Formula & Symmetry & Case & Method & Remark & Formation energy E_f [eV] \\
\hline
Hf3TiC2N2 & C2/m & neutral N interstitial, 48-atom cell, from the pure elements & SG4 & doubtful: it includes the strain energy of another functional's geometry & 2.84 \\
Ba8Sb4OH2 & I4/mmm & neutral barium vacancy (V_Ba) (next to 4 H), 30-atom host supercell, chemical potentials taken from the elemental phases & r2SCAN & - & 3.79 \\
Hg5ZnS6 & P3m1 & neutral S vacancy (site 6 of 6), 36-atom cell, from the pure elements & r2SCAN & - & 1.23 \\
Ba2TiSnO6 & Fm-3m & neutral copper interstitial (Cu_i), 30-atom host supercell, chemical potentials taken from the elemental phases & PBEsol & doubtful & 5.26 \\
Ca5Si2Bi & Fmmm & neutral bismuth vacancy (V_Bi), 32-atom host supercell, chemical potentials taken from the elemental phases & LDA & doubtful: it includes the strain energy of another functional's geometry & 3.49 \\
YMnVSi2 & I-4m2 & neutral Mn-on-V antisite, 25-atom cell, from the pure elements & SevenNet-0 (machine-learned potential) & - & -0.01 \\
Co5Ni2Ge4 & P3m1 & neutral Ni vacancy (14-fold site), 33-atom cell, from the pure elements & SevenNet-l3i5 (machine-learned potential) & - & 1.15 \\
CaSnN2 & R-3m & neutral Li interstitial, 28-atom cell, from the pure elements & optB88-vdW & doubtful: it includes the strain energy of another functional's geometry & 3.02 \\
In4GaP4As & I-4m2 & neutral indium vacancy (V_In) (next to 4 P), 30-atom host supercell, chemical potentials taken from the elemental phases & BEEF-vdW & doubtful: it includes the strain energy of another functional's geometry & 3.89 \\
CaLaRh2 & P4/mmm & neutral rhodium vacancy (V_Rh), 32-atom host supercell, chemical potentials taken from the elemental phases & r2SCAN+SOC & doubtful: it includes the strain energy of another functional's geometry & 0.62 \\
Sr2AlNbO6 & I4/m & neutral interstitial oxygen (O_i), 40-atom host supercell, chemical potentials taken from the elemental phases & r2SCAN & doubtful & 1.94 \\
V7Ir & I4/mmm & neutral Ir-on-V antisite (site 1 of 3), 32-atom cell, V-rich & r2SCAN+rVV10+SOC & doubtful: it includes the strain energy of another functional's geometry & 1.24 \\
Sn2PtS5Se & - & neutral Sn vacancy (next to 6 S) in a sheet, 27-atom cell, from the pure elements & r2SCAN & - & 5.14 \\
Mg14ZnGa & P-6m2 & neutral magnesium vacancy (V_Mg) (next to 10 Mg and 2 Zn), 48-atom host supercell, chemical potentials taken from the elemental phases & r2SCAN & doubtful & 0.68 \\
Sr8AuAs5 & I-4 & neutral Sr vacancy (site 1 of 2), 28-atom cell, from the pure elements & HSE06 & doubtful: it includes the strain energy of another functional's geometry & 4.05 \\
Cd2HgZn3S6 & Pm & neutral interstitial mercury (Hg_i), 24-atom host supercell, chemical potentials taken from the elemental phases & r2SCAN & - & 2.87 \\
Y4SiSeS2 & P2/m & neutral S vacancy (site 2 of 2), 32-atom cell, from the pure elements & rev-vdW-DF2 & doubtful: it includes the strain energy of another functional's geometry & 4.72 \\
Ru3Pt4NiAl4 & Cm & neutral aluminum vacancy (V_Al) (next to 4 Pt and 3 Ru), 36-atom host supercell, chemical potentials taken from the elemental phases & r2SCAN+SOC & doubtful: it includes the strain energy of another functional's geometry & 3.25 \\
Nb2W2S7Te & P3m1 & neutral S-on-W antisite (site 2 of 2), 36-atom cell, from the pure elements & LDA & doubtful: it includes the strain energy of another functional's geometry & 4.35 \\
CaLa3Pt2 & Pmc2_1 & neutral lanthanum vacancy (V_La) (site 1 of 3), 24-atom host supercell, chemical potentials taken from the elemental phases & rMS-RPBEl & doubtful: it includes the strain energy of another functional's geometry & 1.57 \\
CrAu3 & I4/mmm & neutral nitrogen interstitial (N_i), Au-rich limit, 32-atom supercell & HSE06 & doubtful: it includes the strain energy of another functional's geometry & 3.02 \\
Cs2SrMnBr6 & P-3m1 & neutral bromine vacancy (V_Br), 30-atom host supercell, chemical potentials taken from the elemental phases & r2SCAN+rVV10 & doubtful: the run may have ended in a false, metastable or unconverged electronic or spin state & 4.49 \\
Co5NiS8 & I-4m2 & neutral Co vacancy (6-fold site), 28-atom cell, from the pure elements & GAM & - & 1.47 \\
Y3PtPd2In3 & P31m & neutral palladium vacancy (V_Pd), 27-atom host supercell, chemical potentials taken from the elemental phases & SevenNet-l3i5 (machine-learned potential) & - & 1.85 \\
V4CP2N & P-3m1 & neutral N vacancy, 32-atom cell, from the pure elements & MACE-MPA-0 (machine-learned potential) & - & 1.88 \\
Pt2Cu3Al4 & P2/m & neutral copper vacancy (V_Cu) (next to 5 Al, 2 Cu and 3 Pt), 36-atom host supercell, chemical potentials taken from the elemental phases & HSE06 & doubtful: it includes the strain energy of another functional's geometry & 0.45 \\
Zn3SSe2 & P3m1 & neutral sulfur vacancy (V_S) (site 1 of 2), 36-atom host supercell, chemical potentials taken from the elemental phases & SevenNet-0 (machine-learned potential) & - & 3.80 \\
CuGaCl2I2 & P1 & neutral gallium vacancy (V_Ga), 36-atom host supercell, chemical potentials taken from the elemental phases & r2SCAN+rVV10 & doubtful: it includes the strain energy of another functional's geometry & 3.87 \\
Fe5GaAl2 & I4/mmm & neutral Ga vacancy, 32-atom cell, from the pure elements & BEEF-vdW & doubtful: it includes the strain energy of another functional's geometry & 1.94 \\
MgPt2Al & P4/mmm & neutral platinum-on-aluminum antisite (Pt_Al), 32-atom host supercell, chemical potentials taken from the elemental phases & HSE06 & doubtful: it includes the strain energy of another functional's geometry & 1.98 \\
Mg3MnN3 & P-3 & neutral hydrogen interstitial (H_i), 42-atom host supercell, chemical potentials taken from the elemental phases & r2SCAN & - & 0.24 \\
In2GaN3 & R3 & neutral Ga vacancy (site 1 of 2), 24-atom cell, from the pure elements & HSE06 & doubtful: it includes the strain energy of another functional's geometry & 7.49 \\